Crystal  Symmetry  System  Functional  Remark  Result  expt.
Ge₅Te₆  C2/m  (110) surface, 17.5 Å thick film  DFT (r2SCAN)  doubtful: the cells may differ in a second way, such as a distortion that only some of them made, so their differences needn't come from the stated change  workfunction 4.93 eV  -
Hf₂TiNi₂  Immm  (001) surface, 8.4 Å thick film  DFT (r2SCAN)  -  mean nearest-neighbor separation 2.475 Å; geometric slab thickness excluding atomic radii 7.097 Å; closest atom–atom distance 2.372 Å  -
YAlN₂  P4̄m2  neutral Al-on-Y antisite, 32 atoms per supercell  DFT (PBEsol)  -  calculated max. energy gap near EF 1.222 eV; calculated gap between the highest occupied and lowest unoccupied levels 1.222 eV  -
Y₄CoPd  C2/c  (001) surface, 7.6 Å thick film  DFT (r2SCAN)  -  density of states within about 0.2 eV of the Fermi energy 0.953 states/eV per atom  -
RhAgF₆  R3̄  Li-on-Ag substitution, on 1 of 4 sublattice sites  PET-OMat-S (machine-learned potential)  -  energy of substitution -3.33 eV  -
Zr₅Ti₅Ge₆  Amm2  neutral Ge-on-Ti antisite (8-fold site), 32 atoms per supercell  DFT (r2SCAN)  -  mean outward NN displacement Δr around the defect 0.042 Å; largest displacement magnitude among host-lattice atoms 0.124 Å  -
RbY2TlS4  P-6m2  -  MACE-MPA-0 (machine-learned potential)  without LO-TO splitting  highest phonon wavenumber at q = 0 (without LO–TO splitting) 315 cm-1  -
La₃As₂S  Immm  -  hybrid DFT (HSE06)  -  density of states within about 0.2 eV of the Fermi energy 0.251 states/eV per atom  -
La₃FeAl₃Si₂  P31m  neutral vacancy on the Al sublattice, relative to the pure elements, supercell of 27 atoms  r2SCAN+rVV10  doubtful: the cells may be in different spin or electronic states, so their differences needn't come from the stated change  defect formation energy 0.82 eV  -
CaZnSn  F4̄3m  (110) surface, 4.7 Å thick film  optB88-vdW  -  workfunction 3.16 eV  -
TiNb3S6  P6322  Pb substituting for Ti, 1 in 4  DFT (PBEsol)  -  density of states within about 0.4 eV of the Fermi energy 0.297 states/eV per atom; spin polarisation near the Fermi level 49.19 %; net spin magnetic moment per cell 2.175 Bohr magnetons; highest spin magnetic moment among all atomic sites 0.724 Bohr magnetons  -
beta-RbCrCl3  C2/m  (100) surface, 6.0 Å film  DFT (r2SCAN)  not the ground state  electron affinity χ 2.81 eV  -
CuCo₂As₂O₈  P1̄  (001) surface, 18.7 Å thick film  DFT (r2SCAN)  -  highest spin magnetic moment among all atomic sites 2.639 Bohr magnetons  -
SrGaSiH  P3m1  Al-on-Ga substitution, on 1 of 9 sublattice sites  DFT (r2SCAN)  -  calculated max. energy gap near EF 0.702 eV; calculated gap between the highest occupied and lowest unoccupied levels 0.702 eV  -
MgSc₄Al₅  P4/mmm  (101) surface, 6.2 Å thick film  hybrid DFT (HSE06)  doubtful: it includes the strain energy of another functional's geometry  E_surf 1.38 J/m²  -
BiRhBr₆  C2  atomically thin sheet, 3-layer  r2SCAN+D3(BJ)  -  ionization potential (IP) 6.51 eV  -
Sr₂SiS₄  P2₁/m  I-on-S substitution (site 2 of 3), on 1 of 16 sublattice sites  DFT (r2SCAN)  -  net spin magnetic moment per cell 1 Bohr magnetons; highest spin magnetic moment among all atomic sites 0.230 Bohr magnetons  -
Ag2Zn3Al2  C2/m  -  DFT (r2SCAN)  -  density of states within about 0.4 eV of the Fermi energy 0.294 states/eV per atom  -
BiSbTe₃  R3m  atomically thin sheet, 2-layer  hybrid DFT (HSE06)  doubtful  ionization potential (IP) 5.14 eV  -
Mo₂WPt₆Cu₃  Cmmm  -  DFT (PBEsol)  -  formation energy -0.30 eV atom⁻¹  -
Ca2H3Br  P-3m1  (11-20) surface, 11.6 Å film  BLYP  doubtful: it includes the strain energy of another functional's geometry  E_surf 0.35 J/m²  -
GdSi  Pnma  -  DFT (PBEsol)  -  density of states within about 0.2 eV of the Fermi energy 0.714 states/eV per atom; spin polarisation near the Fermi level -29.10 %; highest spin magnetic moment among all atomic sites 7.096 Bohr magnetons  -
4H hexagonal Ag  -  (101̄1) surface, 9.0 Å thick film  MS-PBEl  doubtful: it includes the strain energy of another functional's geometry  E_surf 0.89 J/m²  Ag (Fm-3m): mean surface energy = 1.14 J/m²
Sc₃In₂AlN₆  Pmm2  neutral Al-on-In antisite (site 2 of 2), 48 atoms per supercell  LC-ωPBE  -  calculated max. energy gap near EF 7.424 eV; calculated gap between the highest occupied and lowest unoccupied levels 7.424 eV  -